Simulation summary

HSE06 gives SnCuRhTi in F-43m a theoretical band gap of 0.28 eV. MS0 predicts that Sc3PBi2 in P-3m1 has a theoretical band gap of 0.00 eV. B3LYP gives zinc-blende InN (under 15 GPa) a theoretical band gap of 1.16 eV. Measurements on InN (zincblende, F-43m) at ambient pressure find a band gap of 0.61 eV (direct). TASK predicts that GaAgMgTe3 in Cm has a theoretical band gap of 1.03 eV. HISS gives Al3Cu8CoTi4 in P4/mmm (ε_biax = -1.6% in the (001) plane) a theoretical band gap of 0.00 eV. PBEsol gives Zn6SSeTe4 in Cm a theoretical band gap of 1.09 eV. optB88-vdW predicts that TiSiGe in Fdd2 (uniaxially strained by +3% along [100]) has a theoretical band gap of 0.00 eV. HISS gives Cu5AgNi2 in C2/m (ε_biax = +2% in the (010) plane) a theoretical band gap of 0.00 eV. PBEsol gives AgSn2Sb in Imma a theoretical band gap of 0.00 eV. HSE06 gives Mn4Sr2Si3Ge in Amm2 (under 2 GPa) a theoretical band gap of 0.00 eV. LDA predicts that ZrBa2GeO6 in I4/mmm has a theoretical band gap of 3.87 eV. PBEsol gives Co8W2NbTa in P3m1 (uniaxially strained by -4.5% along [1-100]) a theoretical band gap of 0.00 eV. GW (G0W0 from PBEsol) predicts that C8H10N2 in P21/c (at 6 GPa) has a theoretical band gap of 8.30 eV. r2SCAN gives ordered SrTe0.75S0.25 in Pm-3m (uniaxially strained by +1% along [001]) a theoretical band gap of 2.28 eV. WC gives cubic double perovskite TaAlSr2O6 a theoretical band gap of 3.65 eV. HSE06 gives Nb2Ti4W2Ta in C2/m a theoretical band gap of 0.00 eV.